Al3Ir (P63/mmc), Na3As prototype, [2-1-10] tensile loading, all other stresses zero; DFT (PBEsol); true tensile stress (at 1% tensile strain) 0.93 GPa; true tensile stress (at 2.5% tensile strain) 2.69 GPa
gas-phase reaction [In(CF3)3]2 → 2 In(CF3)3; a collision-limit estimate on ωB97M(2)//PBE0-D3(BJ) (remark: not checked against measurements); log10 of an upper bound on the high-pressure rate constant in s⁻¹ (200 °C) 10.6; log10 of an upper bound on the high-pressure rate constant in s⁻¹ (300 °C) 12.3
Hf(NH3)F2* dissociation into HfF2* and NH3* on the Hf/N-terminated HfN(100) surface; harmonic transition-state theory on optB88-vdW//rev-vdW-DF2 (remark: the same calculation in rev-vdW-DF2 missed its lab check on barriers); log10 of the forward rate constant in s⁻¹ (200 °C) 3.3; log10 of the forward rate constant in s⁻¹ (300 °C) 5.0; log10 of the forward rate constant in s⁻¹ (400 °C) 6.2; log10 of the backward rate constant in s⁻¹ (300 °C, per site at unit coverages) 5.7
bilayer of α-In2Se3-type Ga2Te3 (fourfold side down) on α-In2Se3-type Ga2Te3 (fourfold side up) in AcBbA CbBaC stacking, stacking listed bottom to top, anions in uppercase; DFT-LDA (remark: not checked against measurements; rough, as the gap is nearly or fully closed; a layer's own planes slip at some shifts, so it may keep its form only by symmetry); valence band maximum relative to the vacuum above -5.227 eV; conduction band minimum relative to the vacuum above -5.261 eV